tetragonal Rb$_2$ScCl$_5$ (P4/mmm) by DD-r²SCANH with spin-orbit coupling -> theoretical band-gap energy 7.07 eV